According to DFT-PBE, FeNi2TeO6 (R3) (remark: not the ground state) has an average DOS within approximately ±0.2 eV of the Fermi level of 0.269 states/eV per atom, a spin polarization ratio near the Fermi energy of -92.23 % and a largest local magnetic moment (spin contribution) of 3.823 μ_B.
According to MACE-MPA-0+D3(BJ) (machine-learned potential), BaPbCu4O4 (I-4m2) has a wavenumber of the lowest-lying optical phonon at the Brillouin zone centre (negative if imaginary) of -128.6 cm^-1.
At the DFT-PBE level, CdCoO2 (P4/mmm) (remark: not the ground state) shows an enthalpy of formation of -0.61 eV/atom.
According to DFT-PBEsol, Zr3GeO8 (I-42m) has an enthalpy of formation of -3.08 eV/atom.
According to DFT-PBE, Sc2AlIn3N6 (P1) ((010) plane strained biaxially by -0.75%) has a total energy per atom referenced to zero strain of 1.105 meV per atom and an average of the two in-plane principal stresses (tension taken as positive) of -1.511 GPa.
At the DFT (LDA) level, PbTiCSe (R3m) ((0001) plane strained biaxially by +1.5%) shows a calculated minimum direct band gap of 0.695 eV.
At the PBEsol+D3(BJ) level, CdMg2ZnS3Se (Cm) (under biaxial strain of +2.4% in the (001) plane, other dimensions fixed) shows a calculated E_g of 1.88 eV.
At the DFT-PBE level, HfZrO4 (P-4m2) (-0.8% biaxial strain in the (001) plane) shows a static dielectric constant ε_0 of 78.1. Measurements on Hf0.5Zr0.5O2 (alloy, mixed orthorhombic/tetragonal) find a static permittivity of 36 (298 K, 10 nm ALD film, oxygen-rich (10 s ozone dose), 1 kHz, zero bias, small-signal capacitance).